[r2SCAN+rVV10] HgAuSr₂GeAs (space group Pmma): E_f = -0.82 eV atom⁻¹
[DFT-r2SCAN] Al₆Cu₅LiTe₁₂ (space group P222₁): E_f = -0.49 eV atom⁻¹
[DFT-r2SCAN] BaCO₃ (space group P6̄2m): E_f = -2.06 eV atom⁻¹; vs measured: BaCO3 (witherite, Pnma): formation enthalpy = -1216.3 kJ/mol, or -2.5212 eV/atom (298 K)
[DFT-r2SCAN] PtIn4 (space group R-3m): E_f = -0.34 eV atom⁻¹
[r2SCAN+rVV10] TiCo₃S₅ (space group P3̄m1): E_f = -0.83 eV atom⁻¹
[r2SCAN+rVV10] Mn2Sc2S5 (space group C2/m): E_f = -1.70 eV atom⁻¹
[r2SCAN+rVV10] GaRhYSb₃ (space group P3m1): E_f = -0.69 eV atom⁻¹
[r2SCANh] GaLiS₂ (space group Pca2₁): E_f = -1.22 eV atom⁻¹
[r2SCAN+rVV10] AgLuBaTe₃ (space group P2₁/m): E_f = -1.42 eV atom⁻¹
[r2SCAN+rVV10] PdCu₃SbSe₅ (space group P4mm): E_f = -0.05 eV atom⁻¹
[DFT-r2SCAN] IrCuO₂ (space group Pmmm): E_f = -0.60 eV atom⁻¹
[DFT-PBEsol] BeRh₂V (space group Fm3̄m): E_f = -0.48 eV atom⁻¹
[DFT-r2SCAN] Y₇Ge (space group Cmcm): E_f = -0.26 eV atom⁻¹
[r2SCAN+rVV10] Cd₄As₂IF (space group I4̄2m): E_f = -0.59 eV atom⁻¹
[r2SCAN+rVV10] Sb₃Te₇ (space group C2): E_f = -0.09 eV atom⁻¹
[r2SCAN+U] La2NiO5 (space group P21/c): E_f = -2.70 eV atom⁻¹
[DFT-r2SCAN] Sn₄Pd₃Co₂Ti₄ (space group P4₂/nmc): E_f = -0.52 eV atom⁻¹
[r2SCAN+rVV10] SiSe₃ (space group Cc): E_f = -0.35 eV atom⁻¹
[DFT-r2SCAN] SrMgIn2O5 (space group Pnnm): E_f = -2.35 eV atom⁻¹
[DFT-r2SCAN] In₂W₃Ti₅ (space group Cmmm): E_f = -0.15 eV atom⁻¹
[DFT-r2SCAN] HfScYO₅ (space group I4/mmm): E_f = -3.77 eV atom⁻¹
[DFT-r2SCAN] YMoN2 (space group P4/mmm): E_f = -1.20 eV atom⁻¹
[r2SCAN+rVV10] Te (space group R32), spin-restricted: E_f = 0.14 eV atom⁻¹; vs measured: Te (amorphous): formation enthalpy = 2.7 kcal/mol (298 K)
[DFT-r2SCAN] Cu₄Mn₃Si (space group C2): E_f = -0.01 eV atom⁻¹